Computed values

hexagonal AuLaSb [P6_3/mmc, hexagonal], arsenic on the antimony site, 1 in 12 / vdW-DF2 (remark: doubtful: it includes the strain energy of another functional's geometry) / substitution energy -0.08 eV
CuAl2-type In2Ag, niobium on the indium site, 1 in 16 / MACE-MPA-0 (machine-learned potential) / substitution energy 1.41 eV
tetragonal ScSrSb [I4/mmm, tetragonal], hafnium on the scandium site, 1 in 10 / DFT-r2SCAN (remark: doubtful: the cells may be in different spin or electronic states, so their differences needn't come from the stated change) / substitution energy 0.88 eV
orthorhombic Ag3CaSr [Cmcm, orthorhombic], hafnium on the calcium site, 1 in 6 / PET-OMat-S (machine-learned potential) / substitution energy 1.61 eV